First-principles data

r²SCAN run on tetragonal ScHfZr4Ge4 (No. 83) finished: redness a* less yellowness b* = -3.2
r²SCAN+rVV10 run on monoclinic ordered CuInTe1.5S0.5 (No. 5) finished: formation energy = -0.39 eV/atom
HSE run on monoclinic Sr2Ru3O8 (No. 12) finished: computed least direct gap = 1.94 eV
r²SCAN run on Al4B6O15 (R3), (4-3-11) surface finished: surface energy = 1.31 J/m2
r²SCAN+rVV10 run on (015) Pt2Mo-type MoNi2 surface (No. 71), no spin finished: surface energy = 3.29 J/m2
r²SCANh run on orthorhombic CuNiMnO4 (No. 74) finished: computed least direct gap = 1.02 eV, density = 5.71 g/cm³, energy above competing phases = 54 meV/atom
TASK run on triclinic Rb2Li2SiO4 (No. 2) finished: computed excess of the least direct gap over the band gap in TASK = 0.12 eV
r²SCAN run on orthorhombic TaNiB (No. 63) finished: width of the hyperbolic range of photon energy = 0.00 eV, chroma C* = 1, lightness L* = 78, redness a* = 0.00, yellowness b* = 1, least plasma energy over polarisations = 2.11 eV
r²SCAN run on (010) monoclinic ordered In0.75Ga0.25N surface (No. 8) finished: ionization potential = 5.48 eV
r²SCAN+D4 run on orthorhombic silicon monotelluride (SiTe) (No. 62) (remark: without scattering by electrons) finished: lattice thermal conductivity along a at 300 K by the Boltzmann equation in r2SCAN = 0.78 W/(m K), lattice thermal conductivity along b at 300 K by the Boltzmann equation in r2SCAN = 7.92 W/(m K), lattice thermal conductivity along c at 300 K by the Boltzmann equation in r2SCAN = 2.06 W/(m K), mean lattice thermal conductivity with one isotope of each element at 300 K by the Boltzmann equation in r2SCAN = 3.67 W/(m K), lattice thermal conductivity in its best direction at 300 K by the Boltzmann equation in r2SCAN = 7.92 W/(m K)
Boltzmann equation in r²SCAN run on hexagonal RaSn3O4 (No. 190) finished: share of the lattice thermal conductivity that is tunnelling between modes at 300 K by the Boltzmann equation in r2SCAN = 3.47 %, ratio of the best direction's lattice thermal conductivity to the worst's at 300 K by the Boltzmann equation in r2SCAN = 4.04, lattice thermal conductivity in r2SCAN at 300 K in the worst direction = 2.09 W/(m K), mean width of the phonons, as a share of their frequency, at 300 K by the Boltzmann equation in r2SCAN = 2.06 %, mean lattice thermal conductivity at 300 K by the Boltzmann equation in r2SCAN = 4.21 W/(m K)
Eliashberg theory (on r²SCAN's linear response, with PBEsol's spin-orbit correction) run on tetragonal TaMoN (No. 129) finished: Sommerfeld coefficient γ in r2SCAN, with any correction for spin-orbit coupling = 2.14 mJ/(mol K²), superconducting temperature by anisotropic Eliashberg theory in r2SCAN, with any correction for spin-orbit coupling = 5.2 K, electron-phonon coupling λ = 0.40, superconducting temperature by isotropic Eliashberg theory in r2SCAN, with any correction for spin-orbit coupling = 0.4 K, spread of the superconducting gap over the Fermi surface in r2SCAN, with any correction for spin-orbit coupling = 248 %, London penetration depth without defects in r2SCAN, with any correction for spin-orbit coupling = 43 nm
r²SCAN+U run on β-copper diarsenate finished: largest atomic moment = 0.74 μB, magnetisation = 0.00 T, lead of parallel spins over the best other order = -13 meV per magnetic atom
r²SCAN+rVV10 run on Y3BiS6 (P21/m) finished: lattice thermal conductivity along a at 300 K by the Boltzmann equation in r2SCAN = 0.68 W/(m K), lattice thermal conductivity along b at 300 K by the Boltzmann equation in r2SCAN = 1.90 W/(m K), lattice thermal conductivity along c at 300 K by the Boltzmann equation in r2SCAN = 0.97 W/(m K), free path beyond which half of the heat is carried at 300 K by the Boltzmann equation in r2SCAN = 4.5 nm, mean lattice thermal conductivity with one isotope of each element at 300 K by the Boltzmann equation in r2SCAN = 1.19 W/(m K), share of the heat-carrying phonons' scattering that is by four-phonon collisions at 300 K by the Boltzmann equation in r2SCAN = 11.9 %
vdW-DF3-opt2 run on tetragonal BaOsSi (No. 129) finished: density = 7.80 g/cm³, energy above competing phases = 13 meV/atom, states at Fermi level = 0.58 per eV per atom
r²SCAN, from the optical spectrum run on orthorhombic W3B (No. 63) finished: plasma energy of the free electrons = 4.28 eV
phonons alone in PBEsol, with the spins held in order, at 300 K run on tetragonal Mn2Co5SiB2 (No. 127) finished: phonon-limited mean free path of electrons at 300 K = 4.1 nm, phonon-limited resistivity at 300 K = 65.22 μΩ cm
r²SCAN+U run on triclinic Mg2Co3O8 (No. 2) finished: volume = 9.7 Å³/atom
r²SCAN run on orthorhombic TaSi (No. 62) finished: spin polarisation of the current, negative for the minority spin = 0.00 %, lowest plasma frequency of any direction = 4.40 eV, highest plasma frequency of any direction = 6.20 eV, resistivity times mean free path = 11.3 10⁻¹⁶ Ω m², resistivity times mean free path, along the best axis = 7.6 10⁻¹⁶ Ω m², resistivity times mean free path, along the worst axis = 15.1 10⁻¹⁶ Ω m²
r²SCAN+rVV10 run on NaIn2Ga (P4/mmm) finished: bulk modulus = 40 GPa
derived from displacements and Berry phases for the dielectric response (r²SCAN+U) run on triclinic Li4Mn3Fe3Sb2O16 (No. 1) finished: mean frequency of the polar vibrations = 330 cm⁻¹
HSE run on orthorhombic CuGaSeS (No. 24) finished: lattice thermal conductivity along a at 300 K by the Boltzmann equation in HSE06 = 6.32 W/(m K), lattice thermal conductivity along b at 300 K by the Boltzmann equation in HSE06 = 6.68 W/(m K), lattice thermal conductivity along c at 300 K by the Boltzmann equation in HSE06 = 6.81 W/(m K), free path beyond which half of the heat is carried at 300 K by the Boltzmann equation in HSE06 = 154.8 nm, mean lattice thermal conductivity with one isotope of each element at 300 K by the Boltzmann equation in HSE06 = 6.65 W/(m K), share of the heat-carrying phonons' scattering that is by four-phonon collisions at 300 K by the Boltzmann equation in HSE06 = 12.0 %
r²SCAN run on orthorhombic Mg5In2 (No. 72) finished: mean ε2 of the transitions between bands from 800 to 2500 nm = 44.5, mean absorption of a small sphere in water from 700 to 1350 nm = 2.2 μm² per μm³, mean absorption of a small sphere in water from 400 to 700 nm = 7.2 μm² per μm³
r²SCAN run on monoclinic Nb6C5 finished: logarithmic mean energy of the phonons that couple in r2SCAN = 33.4 meV, London penetration depth without defects in r2SCAN = 66 nm, coherence length without defects in r2SCAN = 110 nm, spread of the superconducting gap over the Fermi surface in r2SCAN = 46 %, product of λ and the phonons' mean square energy in r2SCAN = 1124 meV²
r²SCAN run on ScAgIn2 (P4/mmm) finished: magnetic moment = 0.00 μB/atom
r²SCAN run on rhombohedral Ti4WC4N (No. 166) finished: density = 7.25 g/cm³, energy above competing phases = 51 meV/atom, cohesive energy = 7.19 eV/atom, states at Fermi level = 0.33 per eV per atom
GGA-PBEsol run on alpha-tungsten monoboride (No. 141) finished: formation energy = -0.43 eV/atom [observed: formation enthalpy -63 kJ/mol (α, tetragonal Bg α-MoB-type, 298 K)]
HSE06, with r²SCAN's spin-orbit correction run on monoclinic SrBiO3 (No. 14), wavelength: 580, thickness: 500, diameter: 5, bias: 0, gap: HSE06, bands: semilocal, electron mobility: 30, hole mobility: 30 (remark: with an input set by hand) finished: computed band gap in the photodiode = 1.10 eV
r²SCAN run on ScCo3Ge2 (P63/mmc), no spin finished: volume = 13.0 Å³/atom
r²SCAN run on tetragonal BaCu2Sb2 (No. 129) finished: formation energy = -0.55 eV/atom
HSE run on tetragonal NaGaSnS4 (No. 82) finished: frequency of the strongest Raman line in HSE06 = 267 cm⁻¹, scattering efficiency of the strongest Raman line above 50 cm⁻¹ in HSE06 = 615.2 10⁻⁹ per cm and steradian, scattering efficiency of all the Raman lines above 50 cm⁻¹, longitudinal ones aside, in HSE06 = 1633.9 10⁻⁹ per cm and steradian, share of the strongest Raman line in the spectrum's area, in HSE06 = 38 %, highest vibration at Γ, without the longitudinal shift, in HSE06 = 373 cm⁻¹
r²SCAN run on (120) η-diiron carbide surface finished: work function = 4.78 eV